{"compound": "TaMoSeTe3", "space_group": "P-3m1", "method": "RPBE", "remark": "doubtful: it includes the strain energy of another functional's geometry", "formation energy [eV per atom]": -0.26}
{"compound": "thortveitite-type cadmium pyrovanadate", "system": "-3.6% biaxial strain parallel to (001)", "method": "HSE06", "theoretical smallest direct gap [eV]": 3.903}